* (11-20) barium titanium selenide surface [P3m1, No. 156], 4.5 Å film: GGA-PBEsol mean distance to the nearest neighbour 2.505 Å, distance between the film's outermost nuclei 5.018 Å, shortest distance between two atoms 2.285 Å
* Na4BaAs2 (sodium barium arsenide) [R-3m, No. 166], (11-20) face, 12.5 Å film: HSE mean distance to the nearest neighbour 2.981 Å, distance between the film's outermost nuclei 10.92 Å, shortest distance between two atoms 2.834 Å
* Ti2CAs [R-3m], (11-20) surface, 9.5 Å film: r²SCAN mean distance to the nearest neighbour 2.208 Å, distance between the film's outermost nuclei 8.893 Å, shortest distance between two atoms 2.025 Å
* TlAsS2 [P-1, No. 2], 2D sheet, 1 layer: r2SCAN+rVV10 mean distance to the nearest neighbour 2.416 Å, height between the outermost atoms 3.609 Å, lattice constant a 5.851 Å, lattice constant b 6.206 Å
* Ni3Si4 (nickel silicide) [C2/m, No. 12], (001) face, 4.5 Å film: r²SCAN mean distance to the nearest neighbour 2.261 Å, distance between the film's outermost nuclei 2.796 Å, shortest distance between two atoms 2.243 Å
* NaBa2RuO6 (sodium barium ruthenium oxide), thin (110)-oriented layer, about 12 Å thick, with C for the outermost O: GGA-PBEsol mean distance to the nearest neighbour 2.010 Å, height between the outermost atoms 12.42 Å, distance from a replaced site to the nearest atom of the rest of the film 2.114 Å
* FeCoPt [I4mm], (110) surface, 9.5 Å film: GGA-PBEsol mean distance to the nearest neighbour 2.427 Å, distance between the film's outermost nuclei 7.592 Å, shortest distance between two atoms 2.307 Å
* SrAg5In [I-4m2], (100) surface, 3.6 Å film: r²SCAN mean distance to the nearest neighbour 2.838 Å, distance between the film's outermost nuclei 2.737 Å, shortest distance between two atoms 2.737 Å
* CaV2Ga4 intermetallic [I4/mmm, No. 139], (101) face, 8.1 Å film: r²SCAN mean distance to the nearest neighbour 2.550 Å, distance between the film's outermost nuclei 6.577 Å, shortest distance between two atoms 2.153 Å
* UPt intermetallic [R-3m, No. 166], (11-20) face, 5.7 Å film: GGA-PBEsol mean distance to the nearest neighbour 2.715 Å, distance between the film's outermost nuclei 4.132 Å, shortest distance between two atoms 2.672 Å
* RbNiBr3 [P63/mmc], (11-20) surface, 14.5 Å film: HSE (remark: not the ground state) mean distance to the nearest neighbour 2.741 Å, distance between the film's outermost nuclei 14.43 Å, shortest distance between two atoms 2.502 Å
* HfP2O6F2 [P-3m1, No. 164], 2D sheet, 2 layers: HSE06+D3 mean distance to the nearest neighbour 1.558 Å, height between the outermost atoms 12.41 Å, mean spacing of the layers 6.161 Å
* Pt2Cu3Al2 [R3m], (11-20) surface, 4.1 Å film: r²SCAN mean distance to the nearest neighbour 2.507 Å, distance between the film's outermost nuclei 2.955 Å, shortest distance between two atoms 2.437 Å
* (100) ordered Hf0.5Ti1.5P surface [I4mm, No. 107], 3.6 Å film: r²SCAN mean distance to the nearest neighbour 2.497 Å, distance between the film's outermost nuclei 2.165 Å, shortest distance between two atoms 2.379 Å
* Ta4Mo3 intermetallic [R3m, No. 160], (11-20) face, 9.1 Å film: r²SCAN mean distance to the nearest neighbour 2.690 Å, distance between the film's outermost nuclei 6.921 Å, shortest distance between two atoms 2.638 Å
* VPd5 intermetallic [Cmmm, No. 65], (010) face, 11.4 Å film: r²SCAN mean distance to the nearest neighbour 2.682 Å, distance between the film's outermost nuclei 9.550 Å, shortest distance between two atoms 2.660 Å
* Ca2LaIr intermetallic [Pnma, No. 62], (100) face, 7.5 Å film: GGA-PBEsol mean distance to the nearest neighbour 2.878 Å, distance between the film's outermost nuclei 5.761 Å, shortest distance between two atoms 2.691 Å
* LiLuTe2 [R-3m], (11-20) surface, 18.9 Å film: HSE mean distance to the nearest neighbour 2.919 Å, distance between the film's outermost nuclei 17.50 Å, shortest distance between two atoms 2.789 Å
* Ca2Cu3O5 [Cmmm], (100) surface, 7.7 Å film: r²SCAN mean distance to the nearest neighbour 1.968 Å, distance between the film's outermost nuclei 5.967 Å, shortest distance between two atoms 1.854 Å
* TeAsI [P2_1/m, No. 11], 2D sheet, 2 layers: HSE06+D3 mean distance to the nearest neighbour 2.801 Å, height between the outermost atoms 10.95 Å, mean spacing of the layers 7.095 Å
* (100) Ag2MgSiTe4 surface [I-42m, No. 121], 9.4 Å film: HSE mean distance to the nearest neighbour 2.590 Å, distance between the film's outermost nuclei 9.669 Å, shortest distance between two atoms 2.468 Å
* (010) ordered LaGa0.5Al2.5 surface [Amm2, No. 38], 9.9 Å film: r²SCAN mean distance to the nearest neighbour 2.825 Å, distance between the film's outermost nuclei 9.292 Å, shortest distance between two atoms 2.693 Å
* SrRhZn intermetallic [P4/nmm, No. 129], (100) face, 11.2 Å film: r²SCAN mean distance to the nearest neighbour 2.647 Å, distance between the film's outermost nuclei 9.346 Å, shortest distance between two atoms 2.443 Å
* Pd3Au3Ga2 intermetallic [P-62m, No. 189], (10-10) face, 18.3 Å film: r²SCAN mean distance to the nearest neighbour 2.634 Å, distance between the film's outermost nuclei 16.79 Å, shortest distance between two atoms 2.498 Å